Computed values

Crystal & Symmetry & System & Functional & Remark & Result \\
\hline
reaction cyclo[CH2CH2CH2CH2CH]* → cyclo[CH2CH2CH2CHCH]* + H* on Al-terminated γ-TiAl(110) & - & - & rev-vdW-DF2 & this method missed its lab check & activation energy from the adsorbed reactant 0.82 eV \\
amorphous In-Ga-Zn oxide (In:Ga:Zn = 1:3:2) & - & O atom (bonded to 3 Ga; 3.54 Å from the defect) at interstitial H (charge -1; as H on metal; nearest metals Ga at 1.6 Å, Zn at 1.8 Å, Ga at 3.0 Å, Ga at 3.3 Å and Zn at 3.4 Å) & r2SCAN & not checked against measurements; a learned potential made the glass; usually not the lowest form at this charge; without the cell's charged background, about 0.2 eV higher per unit of positive charge; with the core hole its sign may differ & initial-state O 1s core-level binding energy shift relative to the O average in the defect-free film -0.19 eV; initial-state chemical shift of the O 1s XPS binding energy from the same atom's defect-free value -0.31 eV \\
H + B(CH$_3$)$_3$ → H$_2$ + B(CH$_2$)(CH$_3$)$_2$ (abstraction, gas phase) & - & - & transition-state theory with Eckart tunneling on r²SCAN-D4//ωB97X-D3(BJ) & - & base-10 logarithm of the limiting high-pressure rate constant k$_∞$ in cm³ molecule⁻¹ s⁻¹ at 100 °C -10.3; base-10 logarithm of the limiting high-pressure rate constant k$_∞$ in cm³ molecule⁻¹ s⁻¹ at 200 °C -10.2; base-10 logarithm of the limiting high-pressure rate constant k$_∞$ in cm³ molecule⁻¹ s⁻¹ at 300 °C -10.1; base-10 logarithm of the limiting high-pressure rate constant k$_∞$ in cm³ molecule⁻¹ s⁻¹ at 400 °C -10.0 \\
MoP & P$\bar{6}$m2 & free-standing (0001) slab, 3.02 nm thick,, 19 atomic layers, both faces Mo-terminated, 300 K, current along [1-100] & RPBE on rescaled r²SCAN geometries & not checked against measurements & ballistic conductance per width G/W at -0.2 eV relative to the Fermi level 23.1 G₀/nm; ballistic conductance per width G/W at -0.1 eV relative to the Fermi level 24.0 G₀/nm; ballistic conductance per width G/W at +0.1 eV relative to the Fermi level 21.1 G₀/nm; ballistic conductance per width G/W at +0.2 eV relative to the Fermi level 20.7 G₀/nm \\
MoOCl$_4$(a) + AlH$_3$(a) → AlH$_3$Cl(a) + MoOCl$_3$(a) on a Mo(110) surface & - & - & RPBE//rev-vdW-DF2 & the barrier may be far too high, as the path may not begin at the reactant's lowest pose; only an estimate, as no saddle converged & transition-state energy relative to the separately adsorbed reactants 0.85 eV \\
gas-phase reaction SnH3Me → SnH2 + CH4 & - & - & ωB97M-V//PBE0-D3(BJ) & not checked against measurements & reaction enthalpy change, ΔH$_{rxn}$ (298 K) 54.6 kJ mol⁻¹; reaction free energy at 298 K and 1 bar 15 kJ mol⁻¹; reaction free energy at 500 K and 1 bar -11 kJ mol⁻¹; reaction free energy at 700 K and 1 bar -36 kJ mol⁻¹ \\
amorphous HfO$_2$ with 6.7 OH/nm² & - & tetrakis(tert-butoxo)hafnium adsorbed on a full inhibitor layer of aniline (bound by aniline + OH* → C6H6N* + H2O; 4.2 per nm²), 1.19 nm² cell & transition-state theory on HSE06-D3(BJ)//r²SCAN+rVV10 & not checked against measurements; crowded by its periodic images; one patch of a glass that a learned potential made; with estimated vibrations & Arrhenius activation energy of molecular desorption at 250 °C 0.97 eV; log10 k$_{des}$ (k$_{des}$ in s⁻¹) for desorption of the intact molecule at 150 °C 9.2; log10 k$_{des}$ (k$_{des}$ in s⁻¹) for desorption of the intact molecule at 250 °C 11.5; log10 k$_{des}$ (k$_{des}$ in s⁻¹) for desorption of the intact molecule at 350 °C 13.0 \\
am-InGaZnO$_4$ & - & H atom (of a hydroxyl; nearest O at 0.969 and 2.42 Å; its O has Zn at 2.06 Å (which has 4 O), Zn at 2.07 Å (4 O), In at 2.24 Å (6 O)) at interstitial H (charge -1; as a hydroxyl; nearest metals Zn at 2.6 Å, Zn at 2.7 Å, In at 2.7 Å, In at 2.9 Å and Zn at 3.4 Å) & HSE06 on r²SCAN geometries & such values missed their lab check, which had only other elements; a learned potential made the glass; it may ionize in a larger cell; metals trap two of the electrons, and in HSE06 such forms are almost never as stable as charge +1 & ²H C_Q 0.294 MHz; η$_Q$ 0.01 \\